Computed values

HfSnCl₈ [P1̄, triclinic] (2/2 superlattice) was studied in r²SCAN+D3(BJ), where its mean bond length at the Hf site for 6-fold coordination equals 2.470 Å. ordered Hf₀.₅Ti₀.₅O₂ [Pmma, orthorhombic] (2/2 superlattice) was studied in PBE, where its mean bond length at the Hf site for 6-fold coordination equals 2.077 Å.